With transition-state theory on r2SCAN+rVV10 (no better than guessing on published processes), we obtain for the initial uptake of Hf(NO3)4 with no inhibitor on a-Si3N4 with 4.3×10¹⁴ cm⁻² NH2 and 4.3×10¹⁴ cm⁻² NH versus a-SiO2 with 4.1×10¹⁴ cm⁻² OH (precursor pressure of 10 Pa) (remark: this method missed its lab check on sticking probabilities; first steps on ideal surfaces, not a film's selectivity; one patch of a glass that a learned potential made; the slab has a lower form; this approach missed its lab check on selectivity; uptake on Si3N4 may be too high) a log10 of the Si3N4/SiO2 uptake rate ratio at 250 °C of 1.9 and a log10 of the Si3N4/SiO2 uptake rate ratio at 350 °C of 1.5.